Calculated properties

## wurtzite AlN, substitutional Hg impurity at the Al site, charge 0, spin 1/2, about C3v symmetry, nucleus: Hg with 4 N at 2.16 to 2.27 Å, part of the defect, 2.27 Å from the atom with the most spin
HSE06 results
remark: the isotropic part lacks core polarization
Hg-199 hyperfine principal value with the smallest modulus: -1056 MHz
principal ¹⁹⁹Hg hyperfine coupling of middle magnitude: -1452 MHz
principal ¹⁹⁹Hg hyperfine coupling largest in magnitude: -1452 MHz

## tetragonal rutile SnO$_{2}$, substitutional Hg impurity at the Sn site, charge +1, spin 1/2, about C2h symmetry, nucleus: Hg with 6 O at 2.04 to 2.21 Å, part of the defect, 2.21 Å from the atom with the most spin
HSE06 results
remark: the isotropic part lacks core polarization
Hg-199 hyperfine principal value with the smallest modulus: -949 MHz
principal ¹⁹⁹Hg hyperfine coupling of middle magnitude: -1224 MHz
principal ¹⁹⁹Hg hyperfine coupling largest in magnitude: -1233 MHz

## cubic diamond (C), Hg substitutional, charge 0, spin 1, about C2v symmetry, nucleus: Hg with 4 C at 1.91 to 1.96 Å, part of the defect, 1.96 Å from the atom with the most spin
HSE06 results
remark: the isotropic part lacks core polarization
Hg-199 hyperfine principal value with the smallest modulus: -794 MHz
principal ¹⁹⁹Hg hyperfine coupling of middle magnitude: -799 MHz
principal ¹⁹⁹Hg hyperfine coupling largest in magnitude: -1300 MHz